Computed values

compound & symmetry & functional & computed maximum bandgap in the neighbourhood of the Fermi energy [eV] & computed occupied-unoccupied gap [eV] \\
\hline
MoS$_{6}$W$_{2}$ & No. 1 & r2SCAN+D3(BJ) & 1.089 & 1.089 \\